First-principles data

According to r2SCAN+rVV10, bis(cyclopentadienyl)dimethylhafnium adsorbed on a full inhibitor layer of butanethiol (bound by BuSH → C4H9* + S* + ½ H2; 2.7 per nm²) on pristine W(110) (slab cell with a surface area of 1.48 nm²) has a shortest H(molecule)–H(inhibitor) distance of 1.99 Å, a z(Hf, precursor) − z(top heavy atom, undisturbed layer) of 1.9 Å and a sum of the Bader net atomic charges over the adsorbed molecule of 0.01 e.